Calculated properties

PBEsol predicts that Sr2LaFe3O9 (P-3m1) has a volume of 11.0 Å³ per atom.

PBEsol predicts that the (100) face of Ba3In2Ge2 (Immm) (11.2-Å-thick slab) has a surface energy of 0.77 J/m².

r²SCAN+D4+SOC gives the (10-10) face of cesium dibromoiodide (R-3m) (7.4-Å-thick slab) (remark: doubtful: it includes the strain energy of another functional's geometry) a surface energy of 0.14 J/m².

HSE06 gives SrCuZn3 (Cmcm) a density of states within about 0.2 eV of the Fermi level of 0.469 states/eV per atom.

rVV10 gives a sheet of VSe2 (R3m) (2 layers) a cleavage energy of 0.46 J/m².

HSE06+D3(BJ) gives ordered In0.75Ga0.25Te0.25Se0.5S0.25 (Pm) (remark: doubtful: it includes the strain energy of another functional's geometry) a formation energy of -0.56 eV per atom.

MACE-MPA-0 (machine-learned potential) predicts that a neutral Co vacancy (next to 12 Co) in IrCo4 (I4/mmm) (25-atom cell, Co-rich) has a formation energy of 1.78 eV.

HSE06 gives Mg2LaTaN4 (Pmn21) a lattice constant a of 7.378 Å, a lattice constant b of 5.940 Å and a lattice constant c of 5.458 Å.

HSE06 gives BaPbAlBiO6 (F-43m) a calculated band gap of 1.59 eV.

r2SCAN gives the (001) surface of TaW2 (C2/m) (18.2 Å film) a work function of 3.78 eV.

r2SCAN predicts that Ge substituting for C in CsPbCO3F (P-6m2) (1 in 6) (remark: doubtful: the cell's symmetry or starting geometry may have kept it from a lower structure) has a substitution energy of 1.89 eV.

HSE06 predicts that the (100) surface of WTiSiGe3 (C2) (8.4 Å film) has a calculated band gap of 0.00 eV.

HSE06 gives the (100) face of Pd7CuP2 (I4/mmm) (3.9-Å-thick slab) (remark: doubtful) a density of states within about 0.2 eV of the Fermi level of 0.159 states/eV per atom.

HISS predicts that a (11-20) film of TaWC2 (about 7 Å thick, with Mo for the outermost Ta) has a density of states within about 0.2 eV of the Fermi level of 0.383 states/eV per atom.

r2SCAN gives Ge substituting for Pt (Ge_Pt) in L12 Pt3Sn (Pm-3m) (1 of 24 replaced) a lattice constant a of 4.035 Å, a mean distance from the doped site to its 12 nearest neighbours of 2.845 Å and a change in volume per atom of 0.721 %.

EAM (force field) predicts that Mg2Zr2Ti (I4/mmm) has a bulk modulus of 82 GPa.

optPBE-vdW gives Mg substituting for Pd (Mg_Pd) in Pd3In7 (Im-3m) (1 of 12 replaced) a density of states within about 0.4 eV of the Fermi level of 0.242 states/eV per atom.

r2SCAN predicts that Cd substituting for Mn (Cd_Mn) in MnFeSn4 (I422) (1 of 4 replaced) has a lattice constant a of 6.815 Å, a lattice constant c of 5.407 Å, a mean distance from the doped site to its 10 nearest neighbours of 2.975 Å and a change in volume per atom of 4.129 %.

BEEF-vdW gives the (001) face of Ti2Sn (Cmcm) (6.6-Å-thick slab) a density of states within about 0.2 eV of the Fermi level of 1.841 states/eV per atom.

r2SCAN gives indium bismuthide (P4/nmm) (remark: doubtful: it relaxed to a cell whose proportions differ from the given one's by over 8%) a density of states within about 0.4 eV of the Fermi level of 0.313 states/eV per atom.

HSE06 gives Nb substituting for Mo (14-fold site) in Mo3Cr (P4/mmm) (1 in 24) a substitution energy of -0.38 eV.

HSE06 gives the (100) face of K2CdSnS4 (I-4) (14.5-Å-thick slab) an ionization potential of 6.39 eV.

HSEsol predicts that ordered TiTa0.5Nb0.5N2 (I4/mmm) has a density of states within about 0.2 eV of the Fermi level of 0.358 states/eV per atom.

HSE06 gives Co2NiCu (P3m1) (remark: doubtful: it includes the strain energy of another functional's geometry) a formation energy of 0.04 eV per atom.

HSE06 predicts that a neutral Zr-on-Ti antisite (site 1 of 4) in ZrTi4NbN6 (P3m1) (48-atom cell, from the pure elements) (remark: doubtful: it includes the strain energy of another functional's geometry) has a formation energy of -0.06 eV.

HSE06 predicts that the neutral Te vacancy (V_Te) (site 1 of 3) in ordered CdSe0.5Te0.5 (Pm) (24-atom cell, chemical potentials of the pure elements) (remark: doubtful: it includes the strain energy of another functional's geometry) has a formation energy of 2.85 eV.

r2SCAN gives MnFe2PtNi4 (Amm2) a formation energy of -0.19 eV per atom.

r2SCAN gives the (001) face of Ag2In (Cmcm) (4.8-Å-thick slab) (remark: doubtful) a density of states within about 0.2 eV of the Fermi level of 0.447 states/eV per atom.

HSEsol predicts that Pd2Ag2Zn (I4/mmm) has a calculated band gap of 0.00 eV.

PBEsol predicts that C54 TiSi2 (Fddd) has a density of states within about 0.4 eV of the Fermi level of 0.367 states/eV per atom.

HSE06 gives Ba2MgB2S6 (C2/m) a calculated widest gap near the Fermi level of 2.767 eV and a calculated gap between filled and empty levels of 2.767 eV.

OFR2 gives ordered Ba0.5Sr0.5SnZnSb2 (Cm) (remark: doubtful: it includes the strain energy of another functional's geometry) an energy of mixing from BaSnZnSb2 and SrSnZnSb2 in the Cmc21 structure of 2.975 meV/atom.